Simulation summary

Crystal  Case  Method  Remark  Result
OH-terminated α-cristobalite SiO2(101) with 4.9 single Si-OH groups per nm²  band of the O-H stretch of weakly hydrogen-bonded OH bonded to Si (one mode per cell) at the reacting site after the step O-H* + HfCp(NMe2)3 → O-Hf(C5H5)(NMe2)2* + HNMe2, A_cell = 1.6 nm²  rev-vdW-DF2  the product may have lower forms  mean length of the stretching bonds 0.978 Å
bare silicon (001) surface with a 2×1 reconstruction  band of the Ge-Si stretch of SiH2 bonded to C and Ge (mixed with the motion of the slab's own bonds; one mode per cell) at the reacting site after the step SiH3CH3(g) → SiH2CH3* + H* (at the two atoms of one dimer (bare Si and bare Ge)), A_cell = 2.4 nm²  r2SCAN+rVV10  the product may have lower forms  mean length of the stretching bonds 2.378 Å; Cartesian force constant between the bond's two atoms (along the bond) 8.4 eV/Å²; share of the named motion in the band 63 %